orthorhombic Re4Y2SiGeC2 (space group Amm2) was studied in r2SCAN, where its mean distance from Ge to its 6 nearest neighbours equals 2.531 Å.
HfSnGe2O8 (space group Cm) was studied in PBE, where its mean distance from Ge to its 6 nearest neighbours equals 1.933 Å.
Within PBEsol, orthorhombic Hf2SiGeO8 (space group Immm) is found to have a mean distance from Ge to its 6 nearest neighbours of 1.939 Å.
ZrGe3O8 (space group P2/m) was studied in PBEsol, where its mean distance from Ge to its 6 nearest neighbours equals 1.915 Å.
orthorhombic Sn3GeO8 (space group C222) was studied in PBEsol, where its mean distance from Ge to its 6 nearest neighbours equals 1.932 Å.
Within r2SCAN, monoclinic Ge3SiO8 (space group P2/m) is found to have a mean distance from Ge to its 6 nearest neighbours of 1.883 Å.